Calculated properties

We ran AM05 on NbAl (space group Fd-3m) (on the lattice of WAl) (remark: doubtful) and found that its avg. Fermi velocity v_F is 4.090 10⁵ m/s.
We ran TM on MgIr2Ga (space group P4/mmm) (remark: doubtful) and found that its avg. Fermi velocity v_F is 8.908 10⁵ m/s.
We ran HSE06 on Pd2Al (space group I4/mmm) (remark: doubtful) and found that its avg. Fermi velocity v_F is 9.710 10⁵ m/s.
When HfCd (space group P4/nmm) is calculated with optPBE-vdW (remark: doubtful), the avg. Fermi velocity v_F is 4.475 10⁵ m/s.
When La2YGa (space group P4/mmm) is calculated with SCAN+rVV10, the avg. Fermi velocity v_F is 3.261 10⁵ m/s.
We ran WC on VCu (space group P4/mmm) and found that its avg. Fermi velocity v_F is 4.056 10⁵ m/s.
When TaPt (space group Pmma) is calculated with SG4, the avg. Fermi velocity v_F is 3.920 10⁵ m/s.
When CrB-type ZrAl is calculated with HSE06 (remark: doubtful), the avg. Fermi velocity v_F is 5.577 10⁵ m/s.
When Y2NiGa (space group P4/mmm) is calculated with HSE06 (remark: doubtful), the avg. Fermi velocity v_F is 5.523 10⁵ m/s.
We ran optPBE-vdW on SrLaYAg (space group P4mm) (on the lattice of CaLaYAg) (remark: doubtful) and found that its avg. Fermi velocity v_F is 2.743 10⁵ m/s.
When YIr (space group P63/mmc) (at the lattice parameters of LaIr) is calculated with r²SCAN, the avg. Fermi velocity v_F is 3.005 10⁵ m/s.
When L10 AuCu (-1.6% [001] uniaxial strain) is calculated with N12 (remark: doubtful), the avg. Fermi velocity v_F is 9.864 10⁵ m/s.
We ran PBEsol on CaZrIr2 (space group P4/mmm) (-4.5% biaxial strain in the (001) plane, other dimensions held) (remark: doubtful) and found that its avg. Fermi velocity v_F is 7.199 10⁵ m/s.
When NiAs-type ScTe (under uniaxial strain of +3% in the [11-20] direction, other dimensions fixed) is calculated with HSE06 (remark: doubtful), the avg. Fermi velocity v_F is 4.474 10⁵ m/s.
We ran r²SCAN on hexagonal PdTe (+2.4% [1-100] uniaxial strain) (remark: doubtful) and found that its avg. Fermi velocity v_F is 5.732 10⁵ m/s.
We ran LAK on CrB-type SrSi (remark: doubtful) and found that its avg. Fermi velocity v_F is 3.682 10⁵ m/s.
When ZrS (space group P4/nmm) is calculated with LDA (remark: doubtful), the avg. Fermi velocity v_F is 5.221 10⁵ m/s.
We ran LDA on ZrZnSb2 (space group Amm2) (remark: doubtful) and found that its avg. Fermi velocity v_F is 5.146 10⁵ m/s.
We ran HSEsol+SOC on HfPt2Zn (space group P4/mmm) (remark: doubtful) and found that its avg. Fermi velocity v_F is 6.993 10⁵ m/s.
We ran AM05 on BeCu2 (space group I4/mmm) (remark: doubtful) and found that its avg. Fermi velocity v_F is 9.840 10⁵ m/s.
We ran optB86b-vdW on LaTi2Ni (space group P4/mmm) (remark: doubtful) and found that its avg. Fermi velocity v_F is 2.140 10⁵ m/s.
When TaAgCo2 (space group P4/mmm) is calculated with WC (remark: doubtful), the avg. Fermi velocity v_F is 2.420 10⁵ m/s.
We ran PBEsol on CdSnSe2 (space group P4/mmm) (remark: doubtful) and found that its avg. Fermi velocity v_F is 7.303 10⁵ m/s.
When IrCuAl2 (space group P-6m2) (at the lattice parameters of NiCuAl2) is calculated with vdW-DF2 (remark: doubtful), the avg. Fermi velocity v_F is 5.492 10⁵ m/s.